{"compound": "GaAs", "system": "Cu_Ga-Si_As, most stable geometry for each charge state", "method": "HSE06", "remark": "the pair may not be bound; a charge isn't stable at this strain", "transition level above the valence band top at a hydrostatic volume change of +1.5% (-2/-3) [eV]": 1.320, "transition level above the valence band top at +2% biaxial strain in the (001) plane in the most favourable orientation (-2/-3) [eV]": 1.182, "transition level above the valence band top at -1% strain under uniaxial stress along [110] in the most favourable orientation (-2/-3) [eV]": 1.319, "transition level above the valence band top at +1% strain under uniaxial stress along [110] in the most favourable orientation (-2/-3) [eV]": 1.322}
{"compound": "GaN", "system": "Be_Ga-Fe_Ga, most stable geometry for each charge state", "method": "HSE06", "remark": "its two charges lie on unlike sites or axes; it may have changed its form; not checked against measurements", "transition level above the valence band top at a hydrostatic volume change of +1.5% (+1/0) [eV]": 0.001}